copper scandium selenide (CuScSe2) (P3m1) was studied in PET-OMat-S (machine-learned potential), where its B0 equals 70 GPa.
Within PET-MAD-S 1.6 (machine-learned potential), intermetallic Sr3Mg2Ag2Bi4 (P-3m1) is found to have a B0 of 37 GPa.
Within PBEsol, intermetallic Hf3Pt2FeAl3 (P-62m) is found to have a B0 of 168 GPa.
intermetallic Co4Ga3Pb (R-3m) was studied in MACE-MPA-0 (machine-learned potential), where its B0 equals 111 GPa.